Computed values

Crystal; Space group; System; Functional; Remark; Result; measured
ditantalum pentoxide (Ta₂O₅); Cmmm; Se_O defect (site 3 of 3), doped with 5% selenium; DFT (PBEsol); -; "calculated widest gap near the Fermi level 1.520 eV; calculated gap between filled and empty levels 1.520 eV"; undoped Ta2O5 (phase not stated): band gap 3.9 eV
Pb₃S₂Se; P4/mmm; neutral V_Se defect, pure-element reservoirs, 24-atom supercell; DFT-LDA; doubtful: it includes the strain energy of another functional's geometry; formation energy 2.01 eV; -
In₃Ga₃Al₂N₈; C222; B_Al defect, 1/4 substitution; r2SCAN meta-GGA; -; "lattice constant a 9.148 Å; lattice constant b 9.293 Å; lattice constant c 4.591 Å; mean distance from the doped site to its 4 nearest neighbours 1.664 Å; change in volume per atom -2.970 %"; -
Au₃In₂Bi₂(0 0 1); C2/m; d_slab = 17.2 Å; DFT (PBEsol); -; surface energy 0.24 J/m²; -
FrGaS₂; C2/c; -; DFT (PBEsol); -; lowest optical phonon at the zone centre (negative if imaginary) 27.32 cm⁻¹; -
Sn₃Te(1 1 0); P4/mmm; d_slab = 12.3 Å; v2-sregTM; doubtful; density of states within about 0.2 eV of the Fermi level 0.458 states/eV per atom; -
Ag5Al; Pmmn; -; DFT (PBEsol); -; density of states within about 0.4 eV of the Fermi level 0.293 states/eV per atom; -
Fe₂IrZn; Cmmm; neutral V_Zn defect, 32-atom supercell; BEEF-vdW; -; "density of states within about 0.4 eV of the Fermi level 0.858 states/eV per atom; spin polarisation near the Fermi level -24.34 %; net spin moment of the cell 41.24 μB; largest spin moment on one atom 2.495 μB"; -